First-principles data

* Hf2NiGa3 (space group Cm): r²SCAN formation energy -0.57 eV per atom
* Cd₂ZnSe₂S (space group Cmc2₁, #36): HSE calculated E_g^dir 1.98 eV
* Na3LiS4 (space group P-6m2): HSE calculated E_g^dir 2.22 eV
* TaFeSi2 (space group Pbam): r²SCAN largest atomic magnetic moment 1.01 μ_B, μ_0M 0.00 T, unsigned degree of spin polarisation at E_F 0.00 %, ferromagnetic stabilization energy relative to the lowest competing magnetic order -5 meV per magnetic atom
* Cs₂LiBiF₆(331) surface (space group Fm-3m, #225): r²SCAN surface energy 0.29 J m⁻²
* La₁₂Co₆Al (space group Im-3, #204): r²SCAN D_calc 6.49 g cm⁻³, energy above the lowest-energy combination of other phases 71 meV per atom, cohesive energy E_c 4.20 eV per atom, D(E_F) 0.82 per eV per atom
* ZnSnAsP (space group I212121): r2SCAN+rVV10 magnetic moment per atom 0.00 μB/atom
* Ni2MnGa (space group I4/mmm): r2SCAN, under hydrostatic pressure B (hydrostatic compression) 165 GPa